Compound, Space group, System, Theory, Remark, Result
W, Pm-3n, interstitial Cu, r2SCAN, -, Bader charge on Cu -0.80 e; Cu magnetic moment 0.0 Bohr magnetons; Ω_rel 15.9 Å^3; closest Cu-W contact 2.23 Å
Mo2N, #141, interstitial Cu atom (Cu_i), r2SCAN, -, Bader charge on Cu -0.61 e; Cu magnetic moment 0.0 Bohr magnetons; Ω_rel 13.4 Å^3; closest Cu-Mo contact 2.30 Å; closest Cu-N contact 2.87 Å
clean Cu(111) surface, -, "surface Cu atom (bonded to 9 Cu, and to Sb of the adsorbate; level with the adsorbate-free surface's top heavy atom; one of 3 alike) beside reacted SbCl3 (split into Sb (on Cu) and 3 × Cl (on Cu)), surface coverage 1.14 nm⁻²", r²SCAN on r²SCAN+rVV10 geometries, other products may be lower, "Bader atomic charge q(Cu) in the electronic ground state -0.08 e; Bader charge on Cu in the core-hole state, including the charge of the hole 0.42 e"
copper in place of an titanium atom in amorphous TiN, -, arithmetic mean over sites, r2SCAN, a learned potential made the glass, Bader charge of Cu 0.55 e; atomic volume of Cu from Bader analysis 12.1 Å^3; μ(Cu) 0.0 Bohr magnetons; dNN of Cu 1.96 Å